Computed values

crystal & system & method & adsorption-induced vacuum level shift ΔE_vac (relative to the surface without adsorbate) [eV] \\
\hline
α-cristobalite SiO2(101) with 4.9 single silanols per nm² & intact adsorbed HexSH, coverage 0.61 per nm² & r2SCAN on r2SCAN+rVV10 geometries & -0.07 \\